Simulation summary

acetic acid adsorbed on amorphous Si2N2O with 1.7 NH2, 3.4 OH and 3.4 NH per nm², coverage 0.85 per nm², intact | RPBE-D3//r²SCAN+rVV10 (remark: not checked against measurements; one small patch, and a learned potential made the glass; the surface is metastable, as it has a lower form) | adsorption energy, negative when adsorption is favourable -0.92 eV
amorphous InGaZnO4 with a surface OH density of 6.9 nm⁻², surface O atom (bonded to 2 H and In; donating an H bond to O; 0.2 Å above the adsorbate-free surface's top heavy atom) beside reacted H2S (split into SH (on Zn) and H (on O)), coverage 0.86 per nm² | r²SCAN on r²SCAN+rVV10 geometries (remark: one small patch, and a learned potential made the glass; the surface is metastable, as it has a lower form; other products may be lower) | ground-state q_Bader(O) -1.36 e | Bader charge of O with the core hole (hole charge included) -0.90 e
one Mo atom on free-standing monolayer 1H-MoSe2 with O in place of one Se of the upper face | r²SCAN+rVV10 (remark: not checked against measurements; a trap on the path costs more to leave; from below, a trap on the path costs more to leave; assumes that the spin changes freely) | energy barrier for penetration through the sheet from above, measured from the landing site 0.91 eV | bottom-to-top penetration barrier (Eb) from the as-landed adsorbed state 0.49 eV
anatase TiO2:Ga,Sb (2 Ga and 2 Sb at Ti sites, 8-formula-unit cell), lowest arrangement found, stress-free, space group P2, the ideal anatase cell's axes a ≤ b, single domain at 0 K and fixed strain | LDA (remark: the same calculation in r2SCAN+rVV10 missed its lab check) | dielectric constant along b between fields of ±1 MV/cm 19.9 | field-induced polarization along b at 1 MV/cm 1.67 μC/cm² | energy storage density at 1 MV/cm along b 0.84 J/cm³
amorphous In-Ga-Zn-O (In:Ga:Zn = 3:1:2), O atom (bonded to 1 In, 1 Ga and 2 Zn; 3.94 Å from the defect) at an O vacancy holding one H (charge -1; as H on metal; the missing O was bonded to 2 In, 1 Ga and 1 Zn; nearest metals Ga at 1.9 Å, Zn at 1.9 Å, In at 2.1 Å, In at 2.3 Å and In at 3.7 Å) | r2SCAN (remark: such values missed their lab check; a learned potential made the glass; metals trap two of the electrons, and in HSE06 such forms are almost never as stable as charge +1) | ¹⁷O NMR quadrupolar coupling parameter C_Q -2.93 MHz | asymmetry parameter of the nuclear quadrupole interaction 0.65
bare Mo(110), reaction Mo(NMe2)4 → Mo(NMe2)3* + NMe2* (Mo(NMe2)4 = tetrakis(dimethylamido)molybdenum) at a full inhibitor layer of butanethiol (bound by BuSH → C4H9S* + ½ H2; 5.9 per nm²), less one molecule per cell,, 1.54 nm² cell | rev-vdW-DF2//r²SCAN+rVV10 (remark: not checked against measurements; from a constrained structure, not a true saddle) | saddle-point energy relative to the isolated reactants 5.84 eV | change in transition-state energy on inhibition, inhibited minus uninhibited, most favourable site on each surface 9.69 eV
bare Ru(10-10), (dimethylamino)trimethylsilane adsorbed, 0.92 nm² cell, gas at 10 Pa | transition-state theory on optB88-vdW//r²SCAN+rVV10 (remark: not checked against measurements; its electronic state is in doubt; r2SCAN+rVV10's magnetism here may be an artefact) | base-10 logarithm of the equilibrium fractional coverage of the intact adsorbate at 250 °C, without reactions -0.1
amorphous In-Ga-Zn-O (In:Ga:Zn = 1:1:2), Zn atom (bonded to 4 O; to 5 O without the defect; 3.86 Å from the defect) at an O vacancy (charge +2; the missing O was bonded to 1 In, 1 Ga and 2 Zn; nearest metals Zn at 1.8 Å, In at 2.3 Å, Zn at 2.5 Å, Zn at 3.0 Å and Ga at 3.1 Å) | r2SCAN (remark: such values missed their lab check; a learned potential made the glass; includes a lasting rearrangement of the glass) | ⁶⁷Zn NMR quadrupolar coupling parameter C_Q 19.3 MHz | asymmetry parameter of the nuclear quadrupole interaction 0.33
hydroxylated α-cristobalite SiO2(101) (single silanols, 4.9 OH/nm²), C atom (in C13H17HfO4; bonded to H, 2 C and Hf; C-C 1.41 to 1.42 Å, C-Hf 2.53 Å; one of 4 alike) of the adsorbed product of the step O-Hf(MeCp)2(OMe)* + O3 → O-Hf(MeCp)(OMe)(MeCpO3)* (earlier: Hf(MeCp)2Me(OMe) binds at O-H and loses Me as CH4), coverage 0.61 per nm² | r²SCAN+rVV10 (remark: the product may have lower forms) | interatomic distance between bonded C and H atoms 1.08 Å | vertical distance above the highest heavy atom of the adsorbate-free surface 3.1 Å
gas-phase reaction Si(NMe2)3(iPr-amd) → Si(NMe2)3 + iPr-amd, iPr-amd: N,N'-diisopropylacetamidinato | a collision-limit estimate on r²SCAN-D4//PBE0-D3(BJ) (remark: not checked against measurements) | common logarithm of an upper bound on the high-pressure-limit rate constant in s⁻¹ at 200 °C -17.3 | common logarithm of an upper bound on the high-pressure-limit rate constant in s⁻¹ at 300 °C -10.4 | common logarithm of an upper bound on the high-pressure-limit rate constant in s⁻¹ at 400 °C -5.6
adsorbate-free Co(0001) surface, ordered monolayer of the alcohol C4H10O (R-OH → RO* + ½ H2, R = butyl), 5.44 molecules per nm², 2 per cell | BEEF-vdW on rev-vdW-DF2 geometries (remark: not checked against measurements; uncertain by about 0.2 μB) | adsorbate-induced shift in the spin moment of the FM slab 0.1 μB per molecule
Al2O3(0001) (α phase, clean surface), surface Al atom (bonded to 3 O, and to O of the adsorbate; 0.3 Å above the adsorbate-free surface's top heavy atom; one of 3 alike) beside intact adsorbed Ti(OiPr)4, coverage 0.73 per nm² | PBEsol ΔSCF on r²SCAN+rVV10 geometries (remark: its lab check passed, but had no case like this) | ΔBE(Al 2p3/2) vs. the substrate peak -0.20 eV
amorphous In-Ga oxide (In:Ga = 3:1), O atom (of those within 4 Å) whose 1s level changes most at an O vacancy holding one H (charge -1; with two electrons trapped on metals) | HSE06 ΔSCF on r²SCAN geometries (remark: not checked against measurements; a learned potential made the glass; most sites may ionize in a larger cell; some sites include a lasting rearrangement of the glass; most sites are probably less stable than at charge +1) | dispersion (1 s.d.) of oxygen 1s core-level shifts among 9 sites 0.44 eV
4H-carborundum, N_C–V_Si complex, 4H polytype, charge -1, spin 1, on the hexagonal site of C and the quasi-cubic site of Si, about Cs symmetry, nucleus: Si with 4 C at 1.82 to 1.90 Å, 1.82 Å from the atom with the most spin, mean of 2 alike, the higher in isotropic coupling's size of 2 such | PBEsol on HSE06 geometries | Voronoi spin population of the atom 0.011 electrons
otherwise H-passivated Si(001)-2×1 surface, reaction SnH4(g) → SnH3* + H* (dissociative adsorption) at neighbouring atoms of two dimers in one row (bare Si and bare Si), 2.36 nm² cell | r²SCAN+rVV10 (remark: not checked against measurements) | reactant adsorption energy (negative if bound) -0.44 eV | reaction energy with the separated reactants as the zero of energy, to the product -2.79 eV
the first intermediate in the aqueous cleavage of the Si-N bond of Si(OH)3-NHSiH3 (a cluster model of silicon nitride) by F⁻ with NH4⁺, 3 further explicit waters, etchant at 1 mol/L, its parts already together, associative path; at this point: adduct | B3LYP-D4/C-PCM | Si–N distance to the leaving group 1.738 Å | length of the new Si-F bond 1.778 Å | bond angle between the newly attached and departing groups 88 deg
removal of one hydrogen atom from an isolated TiH3(SH) molecule to leave TiH2(SH) | PBE0-D3(BJ)//ωB97X-D3(BJ) (remark: not checked against measurements) | BDE(0 K) 2.19 eV
a-Si3N4 with 4.3 NH2/nm² and 4.3 NH/nm², reaction Hthd → thd* + H* (by O-H scission, opening one of the surface's Si-N bonds; Hthd = 2,2,6,6-tetramethyl-3,5-heptanedione (enol)), 2.33 nm² cell, gas at 10 Pa | transition-state theory on HSE06-D3(BJ)//r²SCAN+rVV10 (remark: r2SCAN+rVV10 missed its lab check on sticking probabilities; its edge-sharing tetrahedra may be unusually reactive; one patch of a glass that a learned potential made; the slab has a lower form; with estimated vibrations) | log10[k(250 °C)/s⁻¹] for the adsorbed precursor state reacting 6.8
Ti(NH3)⁺ + F + 2e⁻ channel in electron ionization of gaseous TiF(NH3) | ωB97M-V//ωB97X-D3(BJ) (remark: not checked against measurements; a ground state's spin is unsure) | thermochemical threshold at 0 K 11.26 eV
neutral Rb atom interacting with a neutral Ba atom in vacuum, lowest electronic state found, classical scattering by the repulsive part of the potential, by centre-of-mass energy | scalar-relativistic CCSD(T) (remark: not checked against measurements; less sure, as one determinant describes the pair poorly) | σm at 3000 eV 1.00 Å²
hydrogenated amorphous silicon carbide (a-SiC:H, 42 at.% H, Si40C44H60 cell), reaction Si-Si + NH3 → Si-NH2 + H-Si of one molecule with one Si-Si bond, at one 2.31 Å bond picked as typical, with the attacked Si bonded to 1 H, 2 C and 1 Si, and the leaving Si to 2 C and 2 Si at angles of 103°, 113° and 114° to the bond | r²SCAN+rVV10 (remark: the glass is a bond-switching model) | calculated zone-centre energy gap of the cell prior to the molecule's arrival 2.84 eV | calculated band gap Eg of the simulation cell (Γ point, pre-reactive complex) 2.81 eV | calculated zone-center band gap of the transition-state supercell 2.69 eV | calculated Γ-point band gap of the product supercell 2.79 eV
clean Ge(001)-2×1, with its top layer of Si, reaction PH3(g) → PH2* + H* (dissociative adsorption) at the two atoms of one dimer (bare Si and bare Si), 2.56 nm² cell | r²SCAN+rVV10 (remark: this method missed its lab check on barriers) | barrier height referenced to the adsorbed state 0.65 eV | energy of the transition state above the separated reactants -0.62 eV | activation energy of the reverse reaction 1.79 eV
the gas-phase reaction NbEt5 → NbHEt4 + C2H4 | CCSD(T)//ωB97M-V (remark: not checked against measurements; the saddle lies below the separated products) | single-step enthalpy barrier at 298 K 99.2 kJ mol⁻¹
clean (100)-oriented TiN surface, N atom (bonded to 2 C) of intact adsorbed 1,2,4-triazole, coverage 0.86 per nm² | r²SCAN on r²SCAN+rVV10 geometries (remark: a charge-transfer final state, so the main line may lie higher) | Bader charge of N with the core hole (hole charge included) -1.18 e | increase in the adsorbate's Bader electron population with the core hole (an overestimate of the charge transfer) 0.87
Mo at the Ru(0001)/TiN(111) coincidence interface with N-terminated TiN, substituting on the most open Ru site, one solute atom per 1.01 nm², matched at 16:13 surface cells, rotated by 13.9°, TiN strained by 0.3% and 0.3% | r2SCAN (remark: not checked against measurements; an idealized interface, with no sites tried inside the TiN) | segregation energy relative to a substitutional site in bulk Ru (negative = favorable segregation) -0.13 eV
rock salt AlN with compensating vacancies on 2.08% of the cation sites and compensating vacancies on 2.08% of the N sites, stress-free, Al47N47 cell | r²SCAN+rVV10 | effective CN of Al 5.8 | mean bond length at Al sites 2.010 Å | effective CN of N 5.8 | mean bond length at N sites 2.011 Å
the gas-phase oxidative addition CoCp(CO) + CH3CH2I → Co(C2H5)CpI(CO) | PW6B95-D3(BJ)//ωB97X-D3(BJ) (remark: the same calculation in ωB97M-V missed its lab check on transition metals' reaction enthalpies) | reaction enthalpy ΔHr (298 K) -68.2 kJ mol⁻¹
O-substituted monolayer MoS2 (5.7 S replaced per nm², 2 O per replaced S), reaction S(surface) + O2(g) → 2 O(surface) + 1/2 S2(g), 1.40 nm² cell | r²SCAN+rVV10 (remark: not checked against measurements; a rebuilt layer, which a real surface needn't reach) | cumulative average reaction energy up to this coverage, starting from zero -1.67 eV
model of the native oxide film on cobalt, wurtzite CoO(0001) with bridging OH at a surface density of 5.7 nm⁻², Mo(CO)6 adsorbed, 1.40 nm² cell | transition-state theory on optB88-vdW//r²SCAN+rVV10 (remark: not checked against measurements; this method nearly closes the oxide's gap) | Ea(molecular desorption, 250 °C) in the Arrhenius rate law 0.50 eV | log10 of the first-order rate constant for molecular desorption in s⁻¹ at 150 °C 10.7 | log10 of the first-order rate constant for molecular desorption in s⁻¹ at 250 °C 11.9 | log10 of the first-order rate constant for molecular desorption in s⁻¹ at 350 °C 12.7 | log10 of the first-order rate constant for molecular desorption in s⁻¹ at 450 °C 13.2
rutile-type TiO2 with 2 In and 2 Sb substituted on the Ti sublattice per 8-formula-unit cell, lowest arrangement found, stress-free, space group Cm, the ideal rutile cell's axes a ≤ b, single domain at 0 K and fixed strain | PBEsol (remark: the same calculation in r2SCAN+rVV10 missed its lab check; a very soft mode makes the permittivity uncertain along one axis; functionals disagree over twofold along one direction; functionals disagree on whether it's polar; the cell is polar, so this may be a frozen ferroelectric's response; undoped rutile TiO2 comes out much too soft) | lowest eigenvalue of ε(0) 20.8 | intermediate principal value of the static permittivity tensor 26.9 | static relative permittivity εr (maximum principal value) 276
the aqueous half-reaction [MoO(OH)3(H2O)] + H2O + H⁺ + e⁻ ⇌ [Mo(OH)4(H2O)2] | ωB97M-V/C-PCM//B3LYP-D4 with no outer waters (remark: the same calculation in ωB97M-V/SMD missed its lab check) | E°_red (vs. SHE) -0.39 V
NH2 on C(100)-(2×1):H with one H per dimer carbon, coverage 0.99 per nm², intact | RPBE-D3//r²SCAN+rVV10 (remark: not checked against measurements) | adsorption energy, negative when adsorption is favourable -0.18 eV